crystal, system, theory, remark, result
amorphous SiO2 surface with an OH density of 4.1 nm⁻², "tetrakis(dimethylamido)hafnium adsorbed on a full inhibitor layer of butyltrihydroxysilane (bound by Si(nBu)(OH)3 + H* → SiC4H11O2* + H2O; 2.8 per nm²), 1.45 nm² cell", transition-state theory on r2SCAN+rVV10, not checked against measurements; one patch of a glass that a learned potential made; the slab has a lower form; with estimated vibrations, "Arrhenius desorption activation energy of the intact molecule at 250 °C 1.28 eV; log10 of the pre-exponential for desorption of the adsorbed molecule without reaction, in s⁻¹, at 250 °C 22.3; log10 of the molecular desorption rate constant in s⁻¹ at 150 °C 7.0; log10 of the molecular desorption rate constant in s⁻¹ at 250 °C 9.9; log10 of the molecular desorption rate constant in s⁻¹ at 350 °C 11.9"
amorphous Si3N4 with 4.3 NH2 and 4.3 NH per nm², "bis(ethylcyclopentadienyl)ruthenium adsorbed on a full inhibitor layer of methanesulfonic acid (bound by MeSO3H + NH2* → CH3SO3* + NH3; 3.4 per nm²), less one molecule per cell,, 1.16 nm² cell", transition-state theory on optB88-vdW//r2SCAN+rVV10, not checked against measurements; one patch of a glass that a learned potential made; the slab has a lower form; with estimated vibrations, Arrhenius desorption activation energy of the intact molecule at 250 °C 1.01 eV; log10 of the molecular desorption rate constant in s⁻¹ at 150 °C 6.1; log10 of the molecular desorption rate constant in s⁻¹ at 250 °C 8.5; log10 of the molecular desorption rate constant in s⁻¹ at 350 °C 10.0
"W (110), bare", "MoCl5 adsorbed on a full inhibitor layer of benzaldehyde (bound by benzaldehyde → C7H5O* + ½ H2; 2.0 per nm²), 1.48 nm² cell", transition-state theory on optB88-vdW//r2SCAN+rVV10, not checked against measurements; with estimated vibrations, Arrhenius desorption activation energy of the intact molecule at 400 °C 1.84 eV; log10 of the molecular desorption rate constant in s⁻¹ at 250 °C 1.0; log10 of the molecular desorption rate constant in s⁻¹ at 400 °C 4.9; log10 of the molecular desorption rate constant in s⁻¹ at 550 °C 7.4
"Ru (0001), bare", "tetrakis(dimethylamido)hafnium adsorbed on a full inhibitor layer of acetylacetone (enol) (bound by Hacac → C5H7O2* + ½ H2; 2.5 per nm²), 1.57 nm² cell", transition-state theory on rev-vdW-DF2//r2SCAN+rVV10, not checked against measurements; with estimated vibrations, Arrhenius desorption activation energy of the intact molecule at 250 °C 0.71 eV; log10 of the molecular desorption rate constant in s⁻¹ at 150 °C 10.6; log10 of the molecular desorption rate constant in s⁻¹ at 250 °C 12.2